Computed values

Formula; Symmetry; System; Method; Remark; Energy of formation [eV]
Zn2ScLa; P4/mmm, #123; neutral native zinc interstitial (Zn_i), 32-atom cell, chemical potentials of the pure elements; DFT-PBEsol; -; 1.54
Sn2NiY6; P-62m, #189; neutral nickel antisite on the tin site (NiSn), 27-atom cell, chemical potentials of the pure elements; PET-OMat-S (machine-learned potential); -; 1.60
KH3Cu2P2O8F2; C2/m, #12; neutral vacant hydrogen site (VH) (2-fold site), 36-atom cell, chemical potentials of the pure elements; DFT-r2SCAN; -; 2.38
SnAgAu6; P-6m2, #187; neutral native silver interstitial (Ag_i), 24-atom cell, chemical potentials of the pure elements; TM; doubtful: it includes the strain energy of another functional's geometry; 2.01
Sn4IrPt3La2; C222, #21; neutral vacant lanthanum site (VLa), 30-atom cell, chemical potentials of the pure elements; vdW-DF-cx; doubtful: it includes the strain energy of another functional's geometry; 4.41
ordered Mg0.125Zn0.875O; C2, #5; neutral vacant oxygen site (VO) (site 1 of 4), 32-atom cell, chemical potentials of the pure elements; r2SCAN+D3(BJ)-ATM; -; 4.11
Ti3Cr2C2N3; R-3m; neutral Cr vacancy, 40-atom cell, from the pure elements; DFT-r2SCAN; -; 3.50
Ta2W4Mo; R-3m; neutral H interstitial, 28-atom cell, from the pure elements; DFT-r2SCAN; -; 0.23
Ge5Si; C2, #5; neutral vacant germanium site (VGe) (site 2 of 6), 48-atom cell, Si-rich growth conditions; DFT-HSE06; doubtful: it includes the strain energy of another functional's geometry; 3.23
Al8HfSc3; P3m1, #156; neutral carbon in an interstitial position (C_i), 36-atom cell, chemical potentials of the pure elements; SevenNet-0 (machine-learned potential); -; 1.05
ordered Sc0.25In0.5Al0.25N; Amm2, #38; neutral native indium interstitial (In_i), 32-atom cell, chemical potentials of the pure elements; DFT-PBEsol; -; 5.07
Pd7Fe; Fm-3m, #225; neutral vacant palladium site (VPd) (next to 2 Fe and 10 Pd), 32-atom cell, Fe-rich growth conditions; r2SCAN+rVV10; -; 1.46
Co2Ge; P4/nmm; neutral Co-on-Ge antisite, 24-atom cell, Co-rich; DFT-HSE06; doubtful: it includes the strain energy of another functional's geometry; 1.54
GaAgAu5; P4/mmm, #123; neutral gallium antisite on the silver site (GaAg), 28-atom cell, chemical potentials of the pure elements; DFT-PBEsol; -; -0.10
Y8GaGe3Te4; R-3m; neutral Ga-on-Ge antisite, 32-atom cell, from the pure elements; DFT-r2SCAN; -; 1.35
Ti4Co7Ge3Si3; R3m; neutral Ge-on-Co antisite (6-fold site), 34-atom cell, from the pure elements; DFT (LDA); doubtful: it includes the strain energy of another functional's geometry; 4.01
VNbI6; P-31m, #162; neutral hydrogen in an interstitial position (H_i), 24-atom cell, chemical potentials of the pure elements; rVV10; -; 2.04
Sc3As2Te; P63/mmc; neutral As vacancy, 48-atom cell, from the pure elements; DFT (LDA); doubtful: it includes the strain energy of another functional's geometry; 4.33
InAgAu2Sb; P3m1, #156; neutral silver antisite on the antimony site (AgSb), 30-atom cell, chemical potentials of the pure elements; r2SCAN+SOC; doubtful: it includes the strain energy of another functional's geometry; 0.17
Pt2Mg; I41/amd, #141; neutral platinum antisite on the magnesium site (PtMg), 24-atom cell, Mg-rich growth conditions; DFT-PBEsol; -; 2.40
Ni9Ti2Sb; P4/mmm, #123; neutral vacant nickel site (VNi) (site 2 of 4), 48-atom cell, chemical potentials of the pure elements; DFT (LDA); doubtful: it includes the strain energy of another functional's geometry; 2.36
AgMg2F5; Cmcm, #63; neutral oxygen in an interstitial position (O_i), 48-atom cell, chemical potentials of the pure elements; DFT-r2SCAN; -; 2.38
Sn3Ge7Si2; Cm; neutral Ge vacancy (site 2 of 7), 36-atom cell, from the pure elements; DFT-r2SCAN; -; 1.84
PdRh3Sr2Ge4; P-4m2, #115; neutral hydrogen in an interstitial position (H_i), 30-atom cell, chemical potentials of the pure elements; rev-vdW-DF2; doubtful: it includes the strain energy of another functional's geometry; 0.27
NbHf4N4; I4/m, #87; neutral hydrogen in an interstitial position (H_i), 36-atom cell, chemical potentials of the pure elements; DFT-r2SCAN; -; -0.49
AuCo2Hf5; I4/mcm, #140; neutral gold antisite on the cobalt site (AuCo), 32-atom cell, chemical potentials of the pure elements; DFT-HSE06; doubtful: it includes the strain energy of another functional's geometry; -0.62
ZrTi2N3; P-3m1; neutral Zr vacancy, 48-atom cell, from the pure elements; r2SCAN+rVV10; -; 2.73
CuMn2Ge; P4/mmm, #123; neutral vacant copper site (VCu), 32-atom cell, chemical potentials of the pure elements; MACE-MPA-0 (machine-learned potential); -; 0.90
Mo2WNbSi8; I4/mmm, #139; neutral vacant silicon site (VSi) (next to 1 Mo, 2 Nb, 5 Si and 2 W), 24-atom cell, chemical potentials of the pure elements; SCAN+rVV10; -; 3.10
Na3GaI4; I4/mmm; neutral Na-on-Ga antisite, 32-atom cell, from the pure elements; vdW-DF-C09; doubtful: it includes the strain energy of another functional's geometry; -1.91
Ti13Co2; P-1; neutral Ti vacancy (site 2 of 7), 30-atom cell, Ti-rich; DFT-PBEsol; -; 1.19
Sn12LaCa3; P4/mmm, #123; neutral tin antisite on the calcium site (SnCa) (site 2 of 2), 32-atom cell, chemical potentials of the pure elements; AM05; doubtful: it includes the strain energy of another functional's geometry; 1.99